DFT results

formula	case	functional	remark	result
gas-phase reaction Ti(NMe2)3(OMe) → Ti(NMe2)2(OMe) + NMe2	-	a collision-limit estimate on ωB97M-V//PBE0-D3(BJ)	not checked against measurements; unsure, as CCSD(T) disagrees	upper-limit estimate of log10(k_∞ / s⁻¹) at T = 200 °C -13.7; upper-limit estimate of log10(k_∞ / s⁻¹) at T = 300 °C -7.8; upper-limit estimate of log10(k_∞ / s⁻¹) at T = 400 °C -3.7
gas-phase reaction [GaI3]2 → 2 GaI3	-	a collision-limit estimate on ωB97M-V//PBE0-D3(BJ)	not checked against measurements	upper-limit estimate of log10(k_∞ / s⁻¹) at T = 200 °C 10.8; upper-limit estimate of log10(k_∞ / s⁻¹) at T = 300 °C 12.3
the gas-phase reaction Ga(Me-amd) → Ga + Me-amd	Me-amd: N,N'-dimethylacetamidinato	a collision-limit estimate on PBE0-D3(BJ)	not checked against measurements	upper-limit estimate of log10(k_∞ / s⁻¹) at T = 200 °C -21.7; upper-limit estimate of log10(k_∞ / s⁻¹) at T = 300 °C -15.1; upper-limit estimate of log10(k_∞ / s⁻¹) at T = 400 °C -10.4
the gas-phase reaction [GaH2Et]2 → 2 GaH2Et	-	a collision-limit estimate on r²SCAN-D4//PBE0-D3(BJ)	not checked against measurements	upper-limit estimate of log10(k_∞ / s⁻¹) at T = 200 °C 6.8; upper-limit estimate of log10(k_∞ / s⁻¹) at T = 300 °C 9.1; upper-limit estimate of log10(k_∞ / s⁻¹) at T = 400 °C 10.7
gas-phase reaction InCl2(NEtMe) → InCl(NEtMe) + Cl	-	a collision-limit estimate on r²SCAN-D4//PBE0-D3(BJ)	not checked against measurements	upper-limit estimate of log10(k_∞ / s⁻¹) at T = 200 °C -20.9; upper-limit estimate of log10(k_∞ / s⁻¹) at T = 300 °C -14.1; upper-limit estimate of log10(k_∞ / s⁻¹) at T = 400 °C -9.3
the gas-phase reaction Ni(hfac)2 → Ni(hfac) + hfac	hfac: hexafluoroacetylacetonato	a collision-limit estimate on r²SCAN-D4//PBE0-D3(BJ)	not checked against measurements; a ground state's spin is unsure	upper-limit estimate of log10(k_∞ / s⁻¹) at T = 200 °C -22.6; upper-limit estimate of log10(k_∞ / s⁻¹) at T = 300 °C -15.0; upper-limit estimate of log10(k_∞ / s⁻¹) at T = 400 °C -9.7
the gas-phase reaction Mo(MeCp)(CO)2(NO) → Mo(MeCp)(CO)2 + NO	-	a collision-limit estimate on CCSD(T)//PBE0-D3(BJ)	not checked against measurements; a ground state's spin is unsure	upper-limit estimate of log10(k_∞ / s⁻¹) at T = 200 °C -19.6; upper-limit estimate of log10(k_∞ / s⁻¹) at T = 300 °C -12.8; upper-limit estimate of log10(k_∞ / s⁻¹) at T = 400 °C -8.1
gas-phase reaction BBr3(NH3) → BBr3 + NH3	-	a collision-limit estimate on CCSD(T)//PBE0-D3(BJ)	not checked against measurements	upper-limit estimate of log10(k_∞ / s⁻¹) at T = 200 °C 5.6; upper-limit estimate of log10(k_∞ / s⁻¹) at T = 300 °C 7.7; upper-limit estimate of log10(k_∞ / s⁻¹) at T = 400 °C 9.2
gas-phase reaction IrCp(CO)(PMe3) → IrCp(CO) + PMe3	-	a collision-limit estimate on CCSD(T)//PBE0-D3(BJ)	not checked against measurements; a ground state's spin is unsure	upper-limit estimate of log10(k_∞ / s⁻¹) at T = 200 °C -15.0; upper-limit estimate of log10(k_∞ / s⁻¹) at T = 300 °C -9.0; upper-limit estimate of log10(k_∞ / s⁻¹) at T = 400 °C -4.8
gas-phase reaction WO2(OiPr)2 → WO2(OiPr) + OiPr	-	a collision-limit estimate on CCSD(T)//PBE0-D3(BJ)	not checked against measurements	upper-limit estimate of log10(k_∞ / s⁻¹) at T = 200 °C -30.4; upper-limit estimate of log10(k_∞ / s⁻¹) at T = 300 °C -21.5; upper-limit estimate of log10(k_∞ / s⁻¹) at T = 400 °C -15.2
the gas-phase reaction Pt(hfac)2 → Pt(hfac) + hfac	hfac: hexafluoroacetylacetonato	a collision-limit estimate on PBE0-D3(BJ)	not checked against measurements	upper-limit estimate of log10(k_∞ / s⁻¹) at T = 200 °C -29.2; upper-limit estimate of log10(k_∞ / s⁻¹) at T = 300 °C -20.1; upper-limit estimate of log10(k_∞ / s⁻¹) at T = 400 °C -13.7
gas-phase reaction LaFCl2 → LaCl2 + F	-	a collision-limit estimate on PBE0-D3(BJ)	not checked against measurements	upper-limit estimate of log10(k_∞ / s⁻¹) at T = 200 °C -55.3; upper-limit estimate of log10(k_∞ / s⁻¹) at T = 300 °C -42.8; upper-limit estimate of log10(k_∞ / s⁻¹) at T = 400 °C -34.0
gas-phase reaction SnHCl3 → SnHCl2 + Cl	-	a collision-limit estimate on r²SCAN-D4//PBE0-D3(BJ)	not checked against measurements	upper-limit estimate of log10(k_∞ / s⁻¹) at T = 200 °C -22.1; upper-limit estimate of log10(k_∞ / s⁻¹) at T = 300 °C -15.2; upper-limit estimate of log10(k_∞ / s⁻¹) at T = 400 °C -10.4
the gas-phase reaction Co(CO)2(NO)(PMe3) → Co(CO)2(NO) + PMe3	-	a collision-limit estimate on ωB97M(2)//PBE0-D3(BJ)	not checked against measurements; the functionals disagree widely; far from the other functionals	upper-limit estimate of log10(k_∞ / s⁻¹) at T = 200 °C -13.7; upper-limit estimate of log10(k_∞ / s⁻¹) at T = 300 °C -7.9; upper-limit estimate of log10(k_∞ / s⁻¹) at T = 400 °C -3.8
the gas-phase reaction Pd(PF3)2 → Pd(PF3) + PF3	-	a collision-limit estimate on r²SCAN-D4//PBE0-D3(BJ)	not checked against measurements	upper-limit estimate of log10(k_∞ / s⁻¹) at T = 200 °C 1.9; upper-limit estimate of log10(k_∞ / s⁻¹) at T = 300 °C 4.6; upper-limit estimate of log10(k_∞ / s⁻¹) at T = 400 °C 6.6
gas-phase reaction AlF3(AsH3) → AlF3 + AsH3	-	a collision-limit estimate on r²SCAN-D4//PBE0-D3(BJ)	not checked against measurements	upper-limit estimate of log10(k_∞ / s⁻¹) at T = 200 °C 9.1; upper-limit estimate of log10(k_∞ / s⁻¹) at T = 300 °C 10.4; upper-limit estimate of log10(k_∞ / s⁻¹) at T = 400 °C 11.3